BiO2 [P42/mnm], initial structure: Imma by PBEsol -> density of states within about 0.4 eV of the Fermi level 0.359 states/eV per atom, energy relative to the rutile structure -1.35 meV/atom
La2Y3PdPt [P-1] by r2SCAN -> density of states within about 0.4 eV of the Fermi level 1.122 states/eV per atom
Fe8GaN4 [I4/m] by PBEsol -> density of states within about 0.4 eV of the Fermi level 0.986 states/eV per atom, spin polarisation near the Fermi level -27.39 %, largest spin moment on one atom 1.367 μB
Lu6AsS4 [Cmcm] by PBEsol -> density of states within about 0.4 eV of the Fermi level 0.502 states/eV per atom